First-principles data

double perovskite Sr2CaUO6 | r²SCAN | minimum U–O interatomic distance: 2.08 Å | minimum Ca–O interatomic distance: 2.33 Å | minimum Sr–O interatomic distance: 2.49 Å
Gd2HgPb3 (Cmmm) | r²SCAN | minimum Gd–Pb interatomic distance: 3.24 Å | closest Pb–Pb contact distance: 3.24 Å | minimum Hg–Pb interatomic distance: 3.26 Å
Zr2AuGa (P4/mmm) | r²SCAN | minimum Zr–Au interatomic distance: 2.98 Å | minimum Zr–Ga interatomic distance: 2.98 Å
HfAg (P4/nmm) | r²SCAN | closest Ag–Ag contact distance: 2.85 Å | minimum Hf–Ag interatomic distance: 2.91 Å
Ba-Ca-Mg compound Ba3Ca2Mg7 (R-3m) | r²SCAN | closest Mg–Mg contact distance: 3.22 Å | minimum Ca–Mg interatomic distance: 3.38 Å | minimum Ba–Mg interatomic distance: 3.77 Å | minimum Ba–Ca interatomic distance: 3.90 Å
Sr-Mg-In compound Sr5Mg4In (P4/mmm) | r²SCAN | minimum Sr–In interatomic distance: 3.52 Å | minimum Sr–Mg interatomic distance: 3.62 Å
Sr2IrSi2 (C2/m) | r²SCAN | minimum Ir–Si interatomic distance: 2.36 Å | minimum Sr–Si interatomic distance: 2.99 Å
yttrium magnesium boride (YMgB14) (Imma) | r²SCAN | closest B–B contact distance: 1.74 Å | minimum Mg–B interatomic distance: 2.17 Å | minimum Y–B interatomic distance: 2.51 Å
actinium nickel manganese oxide (Ac2NiMnO6) (C2/m) | r2SCAN+U | minimum Mn–O interatomic distance: 1.91 Å | minimum Ni–O interatomic distance: 2.03 Å | minimum Ac–O interatomic distance: 2.62 Å
yttrium aluminum phosphide (Y4Al2P) (C2/m) | r²SCAN | closest Al–Al contact distance: 2.69 Å | minimum Y–P interatomic distance: 2.75 Å
lanthanum copper gold silicide (La2CuAu3Si4) (P-4m2) | r²SCAN | minimum Au–Si interatomic distance: 2.51 Å | minimum Cu–Si interatomic distance: 2.52 Å | minimum La–Si interatomic distance: 3.30 Å
Ca2BN (C2/m) | r2SCAN+rVV10 | minimum B–N interatomic distance: 1.39 Å | minimum Ca–N interatomic distance: 2.35 Å